Computed values

compound & case & functional & remark & ⁶⁹Ga A-tensor eigenvalue of least magnitude [MHz] & ⁶⁹Ga A-tensor eigenvalue of intermediate magnitude [MHz] & largest-magnitude principal value of the ⁶⁹Ga hyperfine tensor [MHz] \\
\hline
monoclinic Ga2O3 & complex of a vacancy on the O sublattice and a substitutional Ca impurity at the Ga site, charge +3, spin 1, on the Ga site with 4 O at a mean 1.84 Å and the O site with 3 Ga at a mean 1.91 Å, about C1 symmetry, nucleus: Ga with 4 O at 1.83 to 1.85 Å, 3.32 Å from the atom with the most spin & HSE & the isotropic part lacks core polarization & -14.3 & -15.4 & -15.5 \\